Relaxed structures from a DFT study of Se on P's site at the P core of the 30° Shockley partial in InP (F-43m)

They can include metastable forms and reference structures, such as a clean host or a free molecule. Learned potentials proposed many of the starting structures, and made any amorphous part.

The defect in the dipole's cell (In288P287Se, charge +1), relaxed in r2SCAN:
576
Lattice="22.3452 -20.4671 0.9988 21.172 20.4671 -0.9253 0 0 16.707" pbc="T T T"
P 13.006 9.795 -0.407
In 27.55 7.214 -0.255
P 27.513 9.774 -0.256
In 15.436 10.635 -0.276
In 29.908 10.636 -0.339
P 17.897 6.391 -0.229
P 25.143 6.373 -0.196
In 20.318 7.228 -0.193
P 20.285 9.783 -0.206
In 22.698 10.627 -0.202
P 15.466 13.194 -0.248
P 22.697 13.185 -0.16
In 17.889 14.043 -0.17
In 25.101 14.031 -0.197
In 25.221 3.817 -0.136
P 17.963 16.6 -0.075
P 25.127 16.591 -0.108
In 20.383 17.469 -0.052
In 15.884 0.449 0.018
In 22.944 0.414 0.021
P 13.536 -0.482 0.098
In 27.999 -2.979 0.233
In 13.568 -3.041 0.29
P 30.53 -7.226 0.39
P 32.976 -3.74 0.368
In 11.179 -6.585 0.479
In 32.949 -6.318 0.483
P 11.232 -4.05 0.47
P 8.736 -7.282 0.623
In 6.342 -3.021 0.737
In 35.415 -2.926 0.85
P 6.413 -0.445 0.877
In 4.055 0.469 0.996
P 42.962 -0.441 1.106
In 40.565 0.425 1.171
P 35.62 -0.395 1.283
P 4.408 3.002 1.251
In 6.847 3.86 1.291
P 6.919 6.406 1.42
In 35.926 3.884 1.52
Se 9.99 -0.628 1.563
P 35.97 6.436 1.559
In 9.361 7.213 1.615
P 11.895 2.938 1.716
P 33.521 3.127 1.691
In 31.146 7.282 1.704
P 31.13 9.832 1.733
In 11.796 10.678 1.664
In 14.321 3.845 1.841
P 14.246 6.393 1.762
P 28.762 6.385 1.828
P 16.654 9.789 1.824
In 26.31 10.618 1.84
In 28.827 3.823 1.888
P 21.525 6.376 1.903
In 16.676 7.234 1.851
In 23.938 7.22 1.893
P 23.902 9.778 1.884
In 19.075 10.634 1.881
P 19.09 13.191 1.921
P 26.298 13.179 1.879
In 21.503 14.043 1.938
P 31.264 -0.453 1.978
P 19.185 2.976 1.95
P 26.428 2.969 1.956
In 21.601 3.822 1.966
P 21.562 16.602 2.033
In 23.967 17.469 2.006
P 24.176 -0.442 2.106
In 19.353 0.428 2.128
In 26.578 0.414 2.069
In 12.401 0.476 2.129
P 16.947 -0.428 2.176
P 19.53 -17.483 2.301
In 21.933 -16.617 2.253
P 22.005 -14.061 2.337
In 24.418 -13.207 2.342
In 21.998 -6.392 2.337
P 21.931 -3.838 2.259
In 17.115 -2.981 2.293
In 24.345 -2.992 2.267
In 33.508 0.66 2.333
In 17.2 -13.195 2.399
P 17.203 -10.64 2.426
P 24.445 -10.65 2.371
In 19.611 -9.795 2.375
In 26.864 -9.802 2.416
P 19.586 -7.239 2.355
P 26.857 -7.245 2.383
In 14.758 -6.416 2.444
P 14.718 -3.853 2.401
P 29.233 -3.838 2.355
In 31.653 -2.95 2.393
In 29.279 -6.393 2.459
In 9.968 -3.281 2.502
P 31.728 -10.683 2.561
In 12.375 -9.826 2.566
P 12.358 -7.269 2.608
P 34.163 -7.216 2.599
In 7.524 -6.458 2.722
In 36.598 -6.397 2.828
P 7.538 -3.887 2.789
P 36.658 -3.839 2.921
In 7.56 0.527 2.913
In 39.103 -3.008 3.02
P 2.976 -0.438 3.108
P 39.371 -0.46 3.241
In 0.581 0.437 3.165
In 36.979 0.373 3.352
P 8.127 2.965 3.378
P 37.099 2.957 3.572
P 10.581 6.307 3.728
In 34.774 7.264 3.665
In 10.612 3.728 3.764
In 32.379 3.985 3.806
P 32.344 6.514 3.796
In 13.001 7.217 3.836
P 13.004 9.788 3.772
In 29.925 10.649 3.834
In 27.557 7.232 3.917
P 27.523 9.791 3.92
In 15.431 10.639 3.902
P 15.454 13.2 3.93
P 15.528 2.97 3.967
P 30.036 2.967 3.963
In 17.961 3.82 4.024
In 25.22 3.821 4.036
P 17.888 6.375 3.951
P 25.151 6.378 3.978
In 20.31 7.221 3.986
P 20.284 9.779 3.97
In 22.698 10.628 3.976
P 22.708 13.188 4.016
In 17.878 14.042 4.012
In 25.115 14.04 3.985
In 30.123 0.387 4.106
P 22.816 2.97 4.062
P 17.941 16.599 4.115
P 25.173 16.605 4.067
In 20.359 17.465 4.131
P 27.732 -0.452 4.195
P 20.583 -0.438 4.202
In 15.679 0.427 4.235
In 22.979 0.419 4.185
P 23.129 -17.474 4.34
In 25.544 -16.606 4.345
In 20.726 -2.99 4.342
In 18.316 -16.63 4.398
P 25.627 -14.053 4.435
In 20.795 -13.209 4.431
P 23.209 -7.243 4.433
In 18.383 -6.397 4.446
P 18.322 -3.842 4.375
P 25.565 -3.846 4.375
In 27.985 -2.994 4.417
P 13.223 -0.441 4.367
P 18.389 -14.066 4.474
In 28.047 -13.199 4.502
P 20.813 -10.649 4.462
P 28.09 -10.641 4.516
In 16.003 -9.805 4.526
In 23.227 -9.8 4.456
P 15.979 -7.25 4.517
In 25.629 -6.4 4.46
P 32.99 -3.728 4.542
In 13.498 -2.996 4.467
P 13.603 -10.657 4.621
In 30.519 -9.792 4.628
P 30.534 -7.221 4.566
In 11.123 -6.388 4.684
In 32.953 -6.31 4.658
P 11.08 -3.78 4.718
P 8.733 -7.258 4.801
In 6.409 -3.022 4.933
In 35.456 -2.969 5.021
P 6.678 -0.458 5.082
In 33.594 0.653 5.132
In 4.234 0.436 5.176
P 42.883 -0.443 5.296
In 40.49 0.428 5.374
P 4.436 2.987 5.42
P 35.841 -0.472 5.485
In 6.867 3.836 5.481
P 6.929 6.391 5.586
In 35.952 3.892 5.678
P 35.978 6.442 5.741
In 9.363 7.213 5.787
In 11.795 10.679 5.839
P 11.846 2.889 5.933
P 33.565 3.104 5.863
P 14.231 6.362 5.944
In 31.139 7.292 5.902
P 31.128 9.839 5.914
In 14.284 3.802 6.033
In 28.815 3.828 6.03
P 28.756 6.389 6
In 16.661 7.22 6.026
P 16.648 9.778 5.997
In 26.308 10.614 6.018
P 19.192 2.975 6.125
P 26.418 2.969 6.129
In 21.607 3.821 6.142
P 21.527 6.375 6.078
In 23.94 7.217 6.067
P 23.901 9.774 6.06
In 19.071 10.626 6.056
P 19.091 13.184 6.093
P 26.296 13.171 6.062
In 21.503 14.04 6.11
P 31.47 -0.382 6.181
P 21.565 16.599 6.199
In 23.97 17.471 6.17
P 16.973 -0.439 6.278
P 24.149 -0.446 6.297
In 19.371 0.427 6.263
In 26.54 0.415 6.27
In 21.918 -16.614 6.433
P 21.927 -3.84 6.445
In 24.341 -2.995 6.449
P 19.512 -17.481 6.478
P 21.999 -14.057 6.514
In 24.41 -13.196 6.521
P 24.446 -10.64 6.547
P 19.584 -7.238 6.54
In 21.996 -6.395 6.518
P 14.716 -3.86 6.532
P 29.26 -3.815 6.528
In 17.11 -2.992 6.451
In 17.207 -13.192 6.575
P 17.205 -10.637 6.611
In 19.613 -9.794 6.556
In 26.867 -9.792 6.596
P 26.867 -7.234 6.56
In 14.765 -6.418 6.603
In 29.291 -6.376 6.634
In 31.682 -2.905 6.568
In 12.095 0.408 6.566
P 31.729 -10.683 6.734
In 12.377 -9.838 6.705
P 12.368 -7.285 6.707
P 34.16 -7.216 6.776
In 7.523 -6.463 6.913
In 9.914 -3.1 6.932
In 36.594 -6.4 7.018
P 7.523 -3.912 7.012
P 36.645 -3.844 7.128
In 39.082 -2.993 7.21
P 2.981 -0.434 7.223
In 0.588 0.44 7.292
In 7.675 0.47 7.277
P 39.31 -0.442 7.464
In 36.917 0.452 7.606
P 8.089 2.982 7.586
P 9.924 -0.624 7.747
P 37.099 3.007 7.763
In 34.762 7.273 7.841
In 10.562 3.758 7.946
P 10.576 6.33 7.907
P 13.006 9.793 7.947
In 32.365 3.9 7.954
P 32.353 6.455 7.962
In 12.999 7.224 8.01
In 29.907 10.635 8.015
P 15.559 2.977 8.14
P 29.999 3 8.128
P 17.896 6.389 8.125
In 27.55 7.213 8.098
P 20.284 9.782 8.147
P 27.513 9.772 8.098
In 15.435 10.634 8.079
P 15.465 13.193 8.106
In 30.179 0.452 8.21
P 22.813 2.966 8.242
In 17.975 3.839 8.196
In 25.221 3.816 8.217
P 25.143 6.372 8.158
In 20.317 7.227 8.161
In 22.697 10.625 8.152
P 22.697 13.183 8.194
In 17.888 14.042 8.184
In 25.101 14.03 8.16
P 25.126 16.587 8.247
P 27.785 -0.435 8.341
P 17.96 16.599 8.28
In 20.38 17.468 8.304
P 20.539 -0.434 8.386
In 15.863 0.446 8.38
In 22.945 0.414 8.373
P 23.133 -17.473 8.507
In 25.55 -16.606 8.509
P 25.578 -3.837 8.55
In 20.708 -2.986 8.52
P 13.525 -0.483 8.478
In 18.328 -16.619 8.585
P 25.629 -14.052 8.602
In 20.798 -13.205 8.612
P 20.819 -10.647 8.64
In 23.231 -9.796 8.635
P 23.217 -7.24 8.61
In 18.369 -6.393 8.626
In 25.635 -6.393 8.636
P 18.3 -3.836 8.555
In 13.551 -3.038 8.642
In 27.999 -2.979 8.586
P 18.393 -14.059 8.654
In 28.055 -13.212 8.672
P 28.091 -10.651 8.691
In 15.988 -9.8 8.704
P 15.96 -7.242 8.697
P 30.53 -7.226 8.743
P 32.976 -3.74 8.721
P 13.578 -10.636 8.8
In 30.517 -9.797 8.803
In 11.175 -6.575 8.839
In 32.949 -6.318 8.836
P 11.229 -4.056 8.846
P 8.737 -7.288 8.979
In 6.338 -3.008 9.105
In 35.415 -2.926 9.204
P 6.385 -0.444 9.254
In 4.053 0.477 9.366
P 42.953 -0.441 9.467
In 40.559 0.425 9.528
P 35.62 -0.395 9.636
P 4.405 3.009 9.605
In 6.853 3.845 9.668
P 6.921 6.398 9.777
In 35.926 3.883 9.874
P 35.97 6.435 9.914
P 9.976 -0.637 9.99
P 33.521 3.127 10.044
In 9.359 7.216 9.97
In 11.796 10.679 10.017
P 11.897 2.926 10.067
P 14.247 6.387 10.115
In 31.146 7.28 10.057
P 31.131 9.829 10.086
In 14.309 3.834 10.194
In 28.827 3.822 10.241
P 28.762 6.384 10.181
In 16.674 7.233 10.204
In 23.938 7.221 10.246
P 16.654 9.788 10.177
P 23.903 9.778 10.237
In 19.075 10.633 10.235
In 26.311 10.621 10.194
P 26.304 13.179 10.232
P 31.264 -0.453 10.332
P 19.187 2.976 10.303
P 26.427 2.968 10.309
In 21.602 3.822 10.32
P 21.526 6.377 10.256
P 19.09 13.191 10.275
In 21.503 14.043 10.292
In 26.578 0.414 10.422
P 21.562 16.601 10.387
In 23.969 17.467 10.36
P 16.955 -0.43 10.524
P 24.177 -0.442 10.459
In 12.248 0.415 10.477
In 19.356 0.428 10.479
In 21.93 -16.616 10.609
P 21.931 -3.838 10.613
In 17.11 -2.983 10.646
In 24.345 -2.992 10.621
P 19.527 -17.483 10.655
P 22.004 -14.059 10.691
In 24.417 -13.206 10.698
P 24.445 -10.649 10.726
In 19.611 -9.796 10.729
P 19.586 -7.239 10.709
P 26.857 -7.245 10.737
In 21.998 -6.393 10.691
P 29.233 -3.838 10.708
In 31.653 -2.95 10.746
In 33.508 0.66 10.687
In 17.2 -13.195 10.753
P 17.203 -10.64 10.78
In 26.864 -9.802 10.77
In 14.758 -6.412 10.797
In 29.279 -6.393 10.812
P 14.715 -3.853 10.752
In 9.96 -3.106 10.824
P 31.728 -10.68 10.914
In 12.376 -9.831 10.918
P 12.363 -7.279 10.957
P 34.163 -7.215 10.953
In 7.529 -6.441 11.074
P 7.56 -3.887 11.137
In 36.597 -6.396 11.182
In 7.826 0.436 11.171
P 36.657 -3.838 11.275
In 39.102 -3.008 11.375
P 2.967 -0.44 11.466
In 0.578 0.439 11.523
P 39.369 -0.46 11.598
In 36.977 0.373 11.707
P 8.138 2.935 11.733
P 37.098 2.958 11.927
In 34.774 7.263 12.019
In 10.594 3.738 12.088
P 10.587 6.317 12.079
P 32.344 6.514 12.15
P 13.007 9.792 12.124
In 32.379 3.984 12.16
In 13.005 7.222 12.184
In 29.924 10.649 12.186
P 15.533 2.974 12.318
P 30.035 2.966 12.317
P 17.891 6.377 12.303
P 25.151 6.378 12.332
In 20.312 7.224 12.339
In 27.556 7.231 12.271
P 20.287 9.781 12.323
P 27.523 9.789 12.273
In 15.433 10.641 12.255
In 22.701 10.631 12.329
P 15.455 13.203 12.283
In 25.12 14.046 12.333
P 22.816 2.97 12.415
In 17.963 3.822 12.376
In 25.22 3.821 12.39
P 22.713 13.191 12.368
In 17.88 14.043 12.365
P 25.187 16.611 12.418
P 27.732 -0.452 12.549
In 22.981 0.419 12.538
In 30.123 0.386 12.46
P 17.943 16.6 12.47
In 20.361 17.465 12.484
P 20.586 -0.438 12.554
In 15.684 0.431 12.572
P 23.129 -17.472 12.694
In 25.545 -16.605 12.699
P 18.321 -3.842 12.728
P 25.565 -3.845 12.729
In 20.725 -2.99 12.695
P 13.248 -0.444 12.686
In 18.315 -16.629 12.753
P 18.388 -14.066 12.828
P 25.627 -14.051 12.79
In 20.794 -13.209 12.785
P 20.813 -10.649 12.816
In 23.227 -9.799 12.81
P 23.209 -7.243 12.787
In 18.382 -6.397 12.8
In 25.628 -6.4 12.814
In 13.488 -2.997 12.819
In 27.985 -2.993 12.771
In 28.049 -13.2 12.855
P 28.091 -10.641 12.87
In 16.003 -9.804 12.879
P 15.978 -7.25 12.869
P 30.534 -7.22 12.92
P 32.99 -3.728 12.896
P 13.603 -10.658 12.976
In 30.519 -9.79 12.982
In 11.118 -6.383 13.015
In 32.953 -6.309 13.011
P 11.072 -3.789 13.02
P 8.732 -7.261 13.151
In 6.424 -3 13.26
In 35.455 -2.969 13.375
P 6.73 -0.438 13.359
In 4.283 0.435 13.493
In 33.594 0.653 13.486
P 42.883 -0.443 13.654
In 40.491 0.428 13.731
P 35.84 -0.472 13.84
P 4.445 2.986 13.769
In 6.878 3.83 13.81
P 6.933 6.387 13.937
In 35.952 3.893 14.033
P 35.978 6.442 14.096
In 9.364 7.214 14.135
P 33.565 3.104 14.217
In 11.796 10.68 14.191
P 11.854 2.905 14.267
P 14.235 6.37 14.295
In 31.139 7.293 14.256
P 16.651 9.782 14.35
P 31.127 9.84 14.268
In 14.291 3.812 14.379
In 28.815 3.828 14.383
P 21.528 6.376 14.431
P 28.757 6.389 14.354
In 16.665 7.224 14.378
In 23.94 7.218 14.42
P 23.901 9.775 14.413
In 19.073 10.629 14.409
In 26.308 10.614 14.37
P 19.094 13.186 14.446
P 26.294 13.171 14.414
P 31.47 -0.382 14.535
P 19.193 2.976 14.478
P 26.418 2.969 14.483
In 21.607 3.822 14.495
In 21.507 14.043 14.461
In 23.978 17.474 14.513
P 16.978 -0.438 14.621
In 19.375 0.427 14.615
In 26.54 0.415 14.624
P 21.572 16.602 14.551
P 24.149 -0.446 14.652
P 19.512 -17.48 14.832
In 21.919 -16.614 14.787
P 21.927 -3.839 14.798
In 17.111 -2.99 14.803
In 24.341 -2.995 14.803
P 21.999 -14.057 14.869
In 17.206 -13.192 14.929
In 24.411 -13.196 14.875
P 24.446 -10.64 14.902
In 19.612 -9.794 14.91
In 26.867 -9.791 14.948
P 19.583 -7.238 14.894
P 26.867 -7.233 14.913
In 21.996 -6.394 14.872
P 14.715 -3.86 14.882
P 29.26 -3.814 14.882
In 31.682 -2.905 14.922
In 12.157 0.427 14.854
P 17.205 -10.637 14.965
P 12.363 -7.28 15.048
In 14.764 -6.419 14.956
In 29.291 -6.376 14.988
P 31.73 -10.682 15.088
In 12.376 -9.834 15.057
P 34.161 -7.215 15.129
In 9.923 -3.145 15.226
In 7.521 -6.465 15.259
In 36.595 -6.399 15.371
P 7.522 -3.911 15.351
P 36.645 -3.844 15.482
P 3.009 -0.429 15.549
In 39.083 -2.993 15.563
In 0.607 0.438 15.64
In 7.673 0.479 15.574
P 39.31 -0.442 15.819
P 9.952 -0.635 15.93
P 8.094 2.982 15.932
In 36.917 0.453 15.961
P 37.099 3.008 16.117
In 34.761 7.276 16.195
In 10.566 3.757 16.278
In 32.365 3.901 16.308
P 10.578 6.329 16.258
P 32.352 6.456 16.316
In 13.001 7.226 16.36
P 15.56 2.98 16.492
P 29.999 3 16.482
In 17.978 3.841 16.548
In 30.178 0.453 16.564
P 22.813 2.967 16.596
P 20.537 -0.433 16.742
P 27.785 -0.435 16.695
P 23.138 -17.474 16.859
In 18.328 -16.619 16.938
In 25.556 -16.61 16.855
P 18.299 -3.835 16.907
P 25.578 -3.837 16.903
In 20.708 -2.985 16.873
P 18.393 -14.059 17.008
P 25.631 -14.056 16.955
In 20.798 -13.205 16.965
In 28.055 -13.211 17.017
P 20.819 -10.647 16.993
P 28.091 -10.65 17.043
In 23.231 -9.796 16.989
P 23.217 -7.24 16.963
In 18.368 -6.393 16.979
In 25.635 -6.392 16.989
In 15.987 -9.801 17.057
P 15.959 -7.241 17.051
P 13.576 -10.631 17.154
In 30.518 -9.797 17.156
